Simulation summary

DFT-HSE06 run on LiMg2ScS4 in P2/m finished: calculated smallest direct band-gap energy E_g,dir = 2.40 eV, bandgap calculated with spin–orbit coupling (SOC) = 2.38 eV
DFT-r2SCAN run on RuIr2Ga4 in I4/mmm (remark: metallic, and in good metals electrons carry most of the heat) finished: bulk modulus divided by modulus of rigidity = 2.31, longitudinal sound velocity v_L = 5.09 km/s, shear wave velocity = 2.67 km/s, mean acoustic wave velocity = 2.98 km/s, T_D = 359 K, minimum lattice thermal conductivity κ_min = 0.95 W m-1 K-1
DFT-r2SCAN run on Fr2LiGa3F12 in R-3m finished: principal EFG component V_zz at the Ga site = -9.32 ×10²¹ V/m², electric field gradient asymmetry η at the gallium nucleus = 0.00, size of the Ga NMR quadrupolar coupling C_Q = 38.5 MHz, highest Ga NQR frequency = 19.3 MHz
DFT-r2SCAN run on Mg5Pd2Pt in Pbam finished: average partial charge on magnesium by Bader partitioning = 1.54 e, average partial charge on palladium by Bader partitioning = -2.33 e, average partial charge on platinum by Bader partitioning = -3.02 e
DFT-r2SCAN run on CsAsF4 in P21 finished: electron occupation of the 2p subshell per fluorine atom = 5.6, F 2p-band center vs. VBM (occupied states) = -3.06 eV
DFT-r2SCAN run on Ag2ZrTi2S6 in P-31m finished: occupied S 3p band center relative to the Fermi level = -4.04 eV
r2SCAN+rVV10 run on RbSrIrCl6 in P312 finished: electron eff. mass (ab plane) = 5.7 m_0, electron m* (∥ c) = 3.0 m_0
DFT-r2SCAN run on L12 Co3Pd finished: formation energy per atom = 0.0 eV atom⁻¹
r2SCAN+rVV10 run on chalcopyrite ZnGeSb2 finished: shear modulus μ = 32.2 GPa, modulus of elasticity = 80.9 GPa, Poisson's coefficient ν = 0.26, density ρ = 5.65 g cm⁻³, bulk modulus −V(∂P/∂V) = 55.4 GPa, elastic anisotropy index Aᵁ = 0.50
r2SCAN shifted to the HSE06 gap run on Eu2Si2O7 in Pnma finished: n_a(589 nm) = 1.80, RI at 589 nm (along b) = 1.81, c-axis refractive index at 589 nm = 1.78
DFT-r2SCAN run on SrYAuS3 in Cmcm finished: effective mass of electrons = 0.65 m_0
r2SCAN+rVV10 run on Rb2Zn2Te3 in C2/m finished: energy above the convex hull = 69 meV atom⁻¹, energy of cohesion = 2.62 eV atom⁻¹, density ρ = 4.60 g cm⁻³, SOC-corrected formation energy = -0.820 eV atom⁻¹
DFT-r2SCAN run on Sc3Co7Al2 in R-3m finished: 3d-projected local density of states at the Fermi level per eV per scandium atom = 0.42, 3d-projected local density of states at the Fermi level per eV per cobalt atom = 0.84, 3p-projected local density of states at the Fermi level per eV per aluminum atom = 0.21
r2SCAN+rVV10 run on NpSCl in Pmmn finished: formation energy per atom = -2.2 eV atom⁻¹
DFT-r2SCAN run on Pd7SnP2 in I4/mmm finished: unscreened Drude plasma energy = 4.39 eV, unscreened plasma energy (minimum over polarisation directions) = 3.43 eV, energy of the lowest-lying plasmon = 16.19 eV, −ε_1/ε_2 at 633 nm = 0.32, solar absorptance of an opaque sample = 40 %, fraction of daylight transmitted by a 10-nm-thick film = 29 %
DFT-r2SCAN run on VRhGe in P4/nmm finished: electron occupation of the 3d subshell per vanadium atom = 4.0, occupied V 3d band center relative to the Fermi level = -2.12 eV, electron occupation of the 4d subshell per rhodium atom = 8.4, occupied Rh 4d band center relative to the Fermi level = -3.12 eV, electron occupation of the 4s subshell per germanium atom = 1.4, occupied Ge 4s band center relative to the Fermi level = -10.02 eV